When a neutral Ru vacancy defect in RuPtO4 (ruthenium platinum oxide) in No. 109 (24-atom cell, chemical potentials of the pure elements) is calculated with DFT (PBEsol), the formation energy E_f is 4.33 eV.
When a neutral Mo interstitial in MoSiC2 in R3m (32-atom cell, from the pure elements) is calculated with TM (remark: doubtful: it includes the strain energy of another functional's geometry), the formation energy E_f is 1.28 eV.
We ran DFT (PBEsol) on a neutral Ba vacancy defect in BaZn2Bi2 intermetallic in No. 139 (25-atom cell, chemical potentials of the pure elements) and found that its formation energy E_f is 3.09 eV.
When neutral Ir on the Zr site in ZrTaIr2 intermetallic in No. 123 (32-atom cell, chemical potentials of the pure elements) is calculated with r2SCAN meta-GGA, the formation energy E_f is 0.46 eV.
We ran SOGGA on a neutral C vacancy defect in Sc4CSe3 in No. 65 (32-atom cell, chemical potentials of the pure elements) (remark: doubtful: it includes the strain energy of another functional's geometry) and found that its formation energy E_f is 1.42 eV.
When a neutral Ca vacancy defect in Ca2TiVO6 (calcium titanium vanadium oxide) in No. 12 (40-atom cell, chemical potentials of the pure elements) is calculated with r2SCAN meta-GGA, the formation energy E_f is 5.62 eV.
We ran HSE06 hybrid DFT on a neutral La vacancy in Mg4LaCu in P-62m (54-atom cell, from the pure elements) (remark: doubtful: it includes the strain energy of another functional's geometry) and found that its formation energy E_f is 2.92 eV.
We ran SevenNet-0 (machine-learned potential) on a neutral Na vacancy defect in Na2GeO3 in No. 8 (36-atom cell, chemical potentials of the pure elements) and found that its formation energy E_f is 3.73 eV.